With PET-OMat-S (machine-learned potential), we obtain for a neutral N vacancy (next to 3 Al and 1 Ga) in In2GaAlN4 (space group P3m1) (32-atom cell, from the pure elements) an energy of formation of 3.56 eV. With r2SCAN, we obtain for a neutral aluminum antisite on the scandium site (site 2 of 2) in Sc2YAlO6 (space group Cm, No. 8) (30-atom supercell, elemental reference states) (remark: doubtful: it includes the strain energy of another functional's geometry) an energy of formation of 1.53 eV. Calculations on the neutral sulfur vacancy (site 4 of 4) in Sn4S5TeSe2 (space group Cm, No. 8) (24-atom supercell, elemental reference states) with r2SCAN+D3(BJ)-ATM (remark: doubtful: it includes the strain energy of another functional's geometry) yield an energy of formation of 1.78 eV. Calculations on a neutral copper interstitial in SnPtSSe3 (space group P3m1, No. 156) (24-atom supercell, elemental reference states) with SCAN (remark: doubtful: it includes the strain energy of another functional's geometry) yield an energy of formation of 1.00 eV. Calculations on a neutral oxygen interstitial in Si3C (space group P3m1, No. 156) (supercell of 36 atoms, under silicon-rich conditions) with PBEsol+D3(BJ) (remark: doubtful: it includes the strain energy of another functional's geometry) yield an energy of formation of -2.89 eV. With MACE-MPA-0 (machine-learned potential), we obtain for the neutral nitrogen vacancy (4-fold site) in CdSiN2 (space group R3m, No. 160) (28-atom supercell, elemental reference states) an energy of formation of -0.53 eV. With PET-OMat-S (machine-learned potential), we obtain for the neutral boron vacancy in Ni20B6Sn3 (space group Fm-3m, No. 225) (29-atom supercell, elemental reference states) an energy of formation of 1.77 eV. With PBE, we obtain for the neutral palladium vacancy (12-fold site) in Pd5CdSe (space group P4/mmm, No. 123) (28-atom supercell, elemental reference states) an energy of formation of 1.29 eV. With RPBE, we obtain for a neutral gold antisite on the tin site in Au2In3Sn (space group R3m, No. 160) (24-atom supercell, elemental reference states) (remark: doubtful: it includes the strain energy of another functional's geometry) an energy of formation of -0.14 eV. With SCAN, we obtain for a neutral Sb vacancy in Mg3Sb2 (space group P-3m1) (45-atom cell, Sb-rich) (remark: doubtful: it includes the strain energy of another functional's geometry) an energy of formation of 2.57 eV. With PET-OMat-S (machine-learned potential), we obtain for the neutral nickel vacancy in ThCr2Si2-type KNi2Se2 (25-atom supercell, elemental reference states) an energy of formation of 0.18 eV. With PBEsol, we obtain for a neutral Si vacancy (site 2 of 2) in GeSi3O8 (space group Cmmm) (24-atom cell, from the pure elements) an energy of formation of 14.21 eV. With r2SCAN, we obtain for a neutral O interstitial in BaSnP2O8 (space group C2/m) (36-atom cell, from the pure elements) an energy of formation of 2.02 eV. With SevenNet-l3i5 (machine-learned potential), we obtain for the neutral sodium vacancy in K2NaCl3 (space group P-3m1, No. 164) (-1.2% biaxial strain in the (0001) plane (cubic {111}), 24-atom supercell, referenced to the pure elements) an energy of formation of 3.81 eV. With PBEsol, we obtain for the neutral palladium vacancy in K2PdCl4 (potassium tetrachloropalladate) (space group P4/mmm, No. 123) (in-plane strain: +0.75% biaxial, plane: (001), cell size: 28 atoms, μi = μi(pure element)) an energy of formation of 3.53 eV. Calculations on a neutral Nb vacancy in ilmenite-type LiNbO3 (space group R-3) (40-atom cell, from the pure elements) with PET-OMat-S (machine-learned potential) yield an energy of formation of 15.18 eV.